Within PBE, a (11-20) film of InGaN2 (about 8 Å thick (on the ordered crystal's own axes), with Al for the outermost In) is found to have a calculated Eg of 1.03 eV.